Calculated properties

formula; symmetry; theory; remark; computed bandgap [eV]
Sr2FeRhO6; I4/mmm; r2SCAN+U; -; 0.00
Mn2(SeO3)(SeO4); R3; r2SCAN+U+rVV10; -; 2.98
TiOSe; R-3m; HSE; -; 0.80
ReSiO4; I4_1md; r²SCAN; -; 0.47
Rb2O2; P6_3/mmc; HSE; -; 4.03
hexagonal La(OH)3; P6_3/m; HSE; -; 5.41
DyAgS2; R-3m; vdW-DF3-opt2; 4f levels left out; 1.97
KMgVO4; I-4; HSE; -; 5.51
Sm3Lu3MoTe2; P-62m; r²SCAN; 4f levels left out; 0.00
BiHg3I3; P31m; G0W0 with spin-orbit coupling; -; 1.38
alpha-CdSO4; Pmn2_1; an optimally tuned hybrid with spin-orbit coupling; -; 6.94
TeSeO4; P21; r2SCAN+rVV10; -; 3.61